compound; symmetry; functional; intraband plasma energy at the r2SCAN level [eV]; line resistivity at 8 nm linewidth and 300 K (square cross-section, r2SCAN) [μΩ cm]; ρ_ph(77 K) from Ziman's resistivity formula [μΩ cm]; Drude relaxation time at 300 K (r2SCAN) [fs]; temperature coefficient of the phonon-limited resistivity at 300 K in r2SCAN [% per K]; ratio of the largest to the smallest principal resistivity calculated with r2SCAN
B4Ho2Ir5; #69; r²SCAN; 3.22; 48.5; 7.81; 9.6; 0.387; 2.13